Li-Ag compound LiAg2 (P-3m1) by r2SCAN meta-GGA (remark: without LO-TO splitting) → top optical phonon 341 cm-1
InAlAsP (Pmm2), on the lattice of InGaAsP by DFT-LDA (remark: without LO-TO splitting) → top optical phonon 407 cm-1
Tl2CdGeTe4 (I-42m), +2% uniaxial deformation along [001], cell otherwise fixed by PET-MAD-S 1.6 (machine-learned potential) (remark: without LO-TO splitting) → top optical phonon 217 cm-1
Ru2AsSi (Fm-3m) by r2SCAN meta-GGA (remark: without LO-TO splitting) → top optical phonon 262 cm-1